DFT results

## N_O in low-density a-InGaZnO4 (5.24 g/cm³), in place of an O atom that had two Ga neighbors at 1.86 and 1.88 Å and one Zn neighbor at 2.04 Å
HSE results
remark: a learned potential made the glass; not checked against measurements, and a related check on crystals missed; one site in one model
energy change on filling the oxygen vacancy from ½N2 (charge 0 before and -1 after, Fermi level at the conduction band edge, negative if favourable): -0.30 eV
energy change on filling the oxygen vacancy from ½N2 (charge +2 before and -1 after, Fermi level at the conduction band edge, negative if favourable): 0.16 eV